[SevenNet-0 (machine-learned potential)] tetragonal EuCoGe3 (I4mm, No. 107), point defect Pb_Ge (6-fold site), 1 of 15 replaced: energy of substitution = 1.12 eV
[PBEsol] triclinic BeAg2SiTe3Se (P1, No. 1): formation energy from the elements = -0.17 eV per atom